Calculated properties

| crystal | symmetry | theory | result |
|---|---|---|---|
| Ag5Ca | F-43m | PET-OMAD-S (machine-learned potential) | compression modulus 80 GPa |
| Sc5Co4Ni | P4/mmm | r²SCAN | cell parameter a 3.151 Å; lattice parameter c 15.62 Å; ρ_calc 5.558 g cm⁻³; average nearest-neighbor distance 2.706 Å; shortest Co–X distance (X in the first shell) 2.687 Å; d_max from Co to its first coordination shell 2.748 Å |
| ZrHfZn4 | F-43m | HSE12s | DOS near EF (about ±0.2 eV) 1.104 states/eV per atom |
| LaNa2CsBr6 | R3 | r²SCAN | ρ_calc 3.656 g cm⁻³; average nearest-neighbor distance 3.007 Å; cell parameter a 7.727 Å; lattice parameter c 21.00 Å; average nearest-neighbor distance at the 3-coordinate Br site 2.983 Å |
| K3H2Br | P-3m1 | DFT-LDA | lowest Γ-point phonon frequency excluding acoustic modes (imaginary reported as negative) 66.21 cm^-1 |
| MnTi3Ta2 | R-3m | r2SCAN+rVV10 | DOS near EF (about ±0.2 eV) 0.822 states/eV per atom |
| AuBa2 | P-3m1 | GGA-PBEsol | DOS near EF (about ±0.4 eV) 0.835 states/eV per atom |
| dimolybdenum nitride | R-3m | GGA-PBEsol | DOS near EF (about ±0.2 eV) 0.563 states/eV per atom; Fermi-surface average of vF 4.146 10⁵ m/s; unscreened plasma energy averaged over polarisation directions 4.868 eV; ωp (basal plane) 5.214 eV; Drude plasma energy ħω_p along the c axis 4.089 eV; ρ0λ averaged over transport directions 9.553 10⁻¹⁶ Ω m² |